Simulation summary

Crystal  System  Functional  Remark  Shortest adsorbate–surface Ga–W distance [Å]  Shortest adsorbate–surface C–W distance [Å]  Shortest adsorbate–surface H–W distance [Å]  Largest Δd(Ga-C) on adsorption [Å]  Largest Δd(C-H) on adsorption [Å]
GaMe3 adsorbed on bare WC(0001), ending in W  coverage 1.14 per nm², intact  r2SCAN+rVV10  at best metastable, as a reacted form is lower in r2SCAN+rVV10  2.71  2.64  2.21  0.050  0.024